Compound, Space group, Method, Permittivity at 633 nm (ε1), Permittivity at 633 nm (ε2)
Sc4Pt2Ga, R-3m, DFT-r2SCAN, -1.7, 13
InIrSb, "F-43m, #216", DFT-r2SCAN, -1.4, 13
BaMgPt, P4/nmm, DFT-r2SCAN, -5.4, 12
GeNTiV, "P-3m1, #164", DFT-r2SCAN, -1.5, 22
C11b CuZr2, -, DFT-r2SCAN, -0.08, 21
GeNiSr2, "R3m, #160", r²SCAN+rVV10, -4.4, 5.6
Al8ErFe4, "I4/mmm, #139", DFT-r2SCAN, 0.11, 18
Y4PtAsTe2, P2/m, r²SCAN+rVV10, 7.3, 3.2
AgCLa2Os, "P4/mmm, #123", DFT-r2SCAN, -5.6, 19
Ir2AgZn3, Cmmm, DFT-r2SCAN, -0.93, 23
Ge2Pd7Sb, "I4/mmm, #139", DFT-r2SCAN, -2.7, 19
BiIn2Sn, "P4/mmm, #123", r²SCAN+rVV10, -26, 28
Pt5PbSi, P4/mmm, DFT-r2SCAN, -0.96, 38
V11Rh, Immm, DFT-r2SCAN, -2.6, 26
AgAu2Y3, "P4/mmm, #123", DFT-r2SCAN, -3.9, 5.6
AgAu4CuZn2, "R-3m, #166", DFT-r2SCAN, -16, 2.5
YCu4, I4/mmm, DFT-r2SCAN, -9.3, 8.3
GaIn8Mg2, "P4/mmm, #123", DFT-r2SCAN, -40, 20
AlLaPd2, "P63/mmc, #194", DFT-r2SCAN, -2.8, 9.6
Au3La2Pt2, "C2/m, #12", DFT-r2SCAN, 1.6, 14
La2YBi3, I4/mmm, r²SCAN+rVV10, 11, 11
Al2Au2Pd, "Cmc21, #36", DFT-r2SCAN, -4.4, 17
MoTaTi2, "F-43m, #216", DFT-r2SCAN, -0.83, 19
TaNi6Al, P4/mmm, DFT-r2SCAN, -11, 37